DFT results

crystal  system  method  remark  result
bare W(110)  reaction MoF6 → MoF5* + F* at a full inhibitor layer of aniline (bound by aniline → C6H6N* + ½ H2; 2.7 per nm²), less one molecule per cell,, 1.48 nm² cell  optB88-vdW//r2SCAN+rVV10  not checked against measurements; an unconfirmed saddle  TS energy relative to separated reactants -4.16 eV; activation energy Ea referenced to the adsorbed state 0.11 eV; ΔETS = ETS(with inhibitor) − ETS(without inhibitor), best site on each surface -1.45 eV
amorphous HfO2 with 6.7 OH/nm²  reaction O-H* + HfCl4 → O-HfCl3* + HCl at a full inhibitor layer of hexafluoroacetylacetone (enol) (bound by Hhfac + OH* → C5HO2F6* + H2O; 2.5 per nm²), less one molecule per cell,, surface cell area 1.19 nm²  HSE06-D3(BJ)//r2SCAN+rVV10  not checked against measurements; one patch of a glass that a learned potential made; the reference layer relaxed to a lower form  TS energy relative to separated reactants -0.75 eV; activation energy Ea referenced to the adsorbed state 0.89 eV; ΔETS = ETS(with inhibitor) − ETS(without inhibitor), best site on each surface 1.02 eV; ΔE_rxn (separated reactants → adsorbed products) -0.96 eV; overall reaction energy, separated reactants to separated products -0.42 eV